Calculated properties

| Formula | Space group | Case | Functional | Remark | ΔE_sub [eV] |
|---|---|---|---|---|---|
| Mg5GaSn | P4/mmm, tetragonal | Cd(Ga), 1 out of 8 | HSE | - | 0.4 |
| SrZn2 | P6/mmm, hexagonal | Ag(Zn), 1 out of 24 | r²SCAN | - | 0.0 |
| TiPt7 | C2/m, monoclinic | Nb(Ti), 1 out of 4 | HSE | - | 0.8 |
| LuB2C | Pbam, orthorhombic | N(C), 1 out of 8 | PET-MAD-S 1.6 (machine-learned potential) | - | -0.6 |
| NbAu2 | P6/mmm, hexagonal | Ni(Nb), 1 out of 9 | HSE | doubtful | 1.7 |
| Cs2PdI2Br4 | I4/mmm, tetragonal | Te(Br), 1 out of 16 | HSE | doubtful: it includes the strain energy of another functional's geometry | 1.9 |
| rhombohedral BaTiO3 | - | Ge(O), 1 out of 21 | GAM | doubtful: it includes the strain energy of another functional's geometry | 8.5 |
| Au3Cu | Pm-3m, cubic | Ag(Au), 1 out of 24 | r2SCAN+D3(BJ)-ATM+SOC | doubtful: it includes the strain energy of another functional's geometry | 0.0 |
| Cu2CdSiS3Te | Cm, monoclinic | P(S) (site 1 of 2), 1 out of 12 | PBEsol+D3(BJ) | doubtful: it includes the strain energy of another functional's geometry | 1.5 |
| Sr3Cu4Al2 | C2/m, monoclinic | K(Sr) (15-fold site), 1 out of 9 | HSE | - | 1.2 |
| MoSi2-type Ti2Pd | I4/mmm, tetragonal | W(Ti), 1 out of 18 | r²SCAN | doubtful | 1.3 |
| Co2FeAl | Fm-3m, cubic | Sn(Al), 1 out of 8 | GGA-PBEsol | - | 1.4 |
| BeZn4Te5 | R3m, rhombohedral | Bi(Zn) (site 3 of 4), 1 out of 16 | HSE | doubtful: it includes the strain energy of another functional's geometry | 3.1 |
| ilmenite-type MgTiO3 | - | Y(Ti), 1 out of 8 | r²SCAN | - | 3.0 |
| Ge7S2Se4Te | R3m, rhombohedral | As(Te), 1 out of 4 | r²SCAN | - | 0.2 |
| paramontroseite VO2 | Pnma, orthorhombic | Nb(V), 1 out of 8 | HSE | - | -1.2 |